DFT results

formula & space group & functional & lowest zone-center optical phonon frequency (negative if imaginary) [cm⁻¹] \\
\hline
Ti$_3$W$_2$Zn & P4/mmm & PBEsol & 86.88 \\
SnGeSiO6 & P312 & rigid-ion Morse (force field) & 190.0 \\
RuPt8 & I4/mmm & PET-OMAD-S (machine-learned potential) & 99.30 \\
CdRb$_2$S$_4$Zn$_2$ & C2/m & PBEsol & 38.97 \\
MgPt$_2$Sn$_3$Sr$_2$ & Cm & PBEsol & 67.49 \\
Sc$_2$Te & C2/m & PBEsol & 48.35 \\
BiLa$_2$Rh$_2$ & P4/mbm & PBEsol & 45.69 \\
GeI$_3$In & Cmcm & MACE-MPA-0 (machine-learned potential) & -37.06 \\
La$_2$PSb$_2$Sc$_2$ & I4/mmm & PBEsol & 61.15 \\
AgLa$_2$Sc & P4mm & PET-OMAD-S (machine-learned potential) & 42.92 \\
ZrTiN & Pmn21 & PBEsol & 60.47 \\
BiF$_6$Mo & R$\bar{3}$ & PBEsol & 83.33 \\